Calculated properties

* the gas-phase dissociative ionization e⁻ + AsH2(NEtMe) → AsH(NEtMe) + H⁺ + 2 e⁻: ωB97M-V//ωB97X-D3(BJ) (remark: not checked against measurements) thermochemical threshold Eth(0 K) 16.27 eV